First-principles data

formula; symmetry; case; method; remark; result
InGaZnO4 with an amorphous structure; -; "Ga atom (bonded to 5 O; 3.08 Å from the defect) at interstitial H (charge +1; as a hydroxyl; nearest metals Ga at 2.5 Å, In at 2.7 Å, In at 2.8 Å, Ga at 3.1 Å and In at 3.1 Å)"; HSE06 on r²SCAN geometries; "such values missed their lab check; a learned potential made the glass; the sign means little, as η is near 1"; gallium-71 quadrupolar coupling C_Q -11.9 MHz
gallium arsenide; -; As vacancy defect (Vac_As), charge +2, spin 1/2, about C3v symmetry, nucleus: Ga with 3 As at 2.40 Å, 4.5 Å from the atom with the most spin; r²SCAN on HSE06 geometries; this charge is never the stable one; net unpaired spin inside the atomic Voronoi polyhedron 0.093 electrons
H-capped Si(111) (one H per first-layer Si) functionalized with 5.2 Br per nm² by displacement of H; -; recoil ejection of SiBr from the surface, SiBr recoiling as a unit along the outward normal, bound to the surface by 3 Si–Si bonds, its Si initially 2.23 Å below the uppermost atom, 1.15 nm² supercell at 0 K; HSE06 on r²SCAN geometries; the same calculation in r2SCAN missed its lab check on differences between elements' cohesive energies; energy cost of removing a neutral SiBr group with both fragment and surface held rigid 6.23 eV
gaseous Ir(EtCp)(cod); -; name: (1,5-cyclooctadiene)(ethylcyclopentadienyl)iridium; ωB97M-V without VV10//ωB97X-D3(BJ); -; permanent dipole moment (PDM) 1.32 D
gas-phase reaction SiMe3(SiH3) → SiMe3 + SiH3; -; -; PBE0-D3(BJ); -; "Si-Si distance to the leaving ligand in the reactant 2.347 Å; total bond order to the leaving ligand (Wiberg-Mayer analysis) 0.94; relaxed force constant (1/compliance constant) of the scissile bond 164 N/m; vertical bond dissociation energy, electronic energy only 328 kJ mol⁻¹"
indium arsenide; -; Cu interstitial defect (Cu_i), +1 charge state, 1 × 10²⁰ defects per cm³, excluding phonon scattering by free carriers; PBEsol (partly with r²SCAN force constants) + T-matrix and Boltzmann transport; "the same calculation in r2SCAN missed its lab check on dopants that give free carriers; the defect's scattering is probably a little low; the host's gap nearly or wholly closes in this functional"; "phonon thermal conductivity at 200 K 19.2 W/m-K; phonon thermal conductivity at 400 K 9.93 W/m-K; phonon thermal conductivity at 600 K 6.53 W/m-K"
the reaction CCHCCO* → CCHC* + CO* on Ru(10-11); -; -; harmonic transition-state theory on RPBE//rev-vdW-DF2; -; "lg(k_fwd/s⁻¹) at 200 °C 10.1; lg(k_fwd/s⁻¹) at 300 °C 10.6; lg(k_fwd/s⁻¹) at 400 °C 11.0; base-10 logarithm of the per-site reverse rate constant in s⁻¹ at 300 °C and unit coverages 4.1"
bare zinc-blende ZnS(110); -; recoil ejection of S from the surface, kick along the outward normal to the S atom, which has 3 S-Zn bonds to the surface and lies 0.01 Å below the highest atom, 1.22 nm² cell at 0 K; r²SCAN molecular dynamics; not checked against measurements; "recoil ejection threshold 7.62 eV; recoil-threshold to frozen-atom-removal energy ratio 1.13"
Cu; Fm-3m; Ru migration by the vacancy mechanism, on Cu's site, paired with a vacancy of Cu; RPBE on r²SCAN geometries; the same calculation in r2SCAN missed its lab check on differences between solutes; "Q with thermal equilibrium vacancies 2.12 eV; activation energy for diffusion with a frozen-in vacancy concentration 1.15 eV"
cassiterite (tin dioxide); -; N–N defect pair (N_O–N_O), energetically preferred configuration in each charge state; HSE06; "the supercell may bias an open shell's anisotropy; not checked against measurements"; "lowest diagonal component of the elastic dipole tensor in its principal axes, for charge state +2 and a Fermi level at the valence band edge (positive if it swells the crystal) 3.3 eV; P2 (principal elastic dipole components ordered P1 ≤ P2 ≤ P3, positive = expansive), q = +2, EF = E_VBM 8.4 eV; P1 in the +2 charge state for EF = Ev (elastic dipole principal values ordered P1 ≥ P2 ≥ P3, positive for dilatation of the crystal) 16.5 eV"
a shorted capacitor of polar (Pca21) Hf0.5Zr0.5O2 (111) between Au(111) electrodes; -; 6 cation planes thick, ordered alloy, fcc Au strained to fit the film, abrupt single-domain model, polarization counted from cubic fluorite; r²SCAN+rVV10; not checked against measurements; average out-of-plane polar cation–anion displacement in the bulk 0.17 Å
amorphous In-Ga-Zn oxide (In:Ga:Zn = 4:2:3); -; "O atom (neighbours Ga at 1.81 Å (which has 4 O), Zn at 1.92 Å (4 O), In at 2.23 Å (5 O); 3.45 Å from the defect) at an O vacancy (charge 0; the missing O was bonded to 2 In and 2 Zn; nearest metals In at 1.7 Å, In at 2.2 Å, Zn at 2.2 Å, Zn at 2.6 Å and In at 3.4 Å)"; HSE06 ΔSCF on r²SCAN geometries; "not checked against measurements; a learned potential made the glass"; O 1s binding energy relative to the average for oxygen in the defect-free film -0.32 eV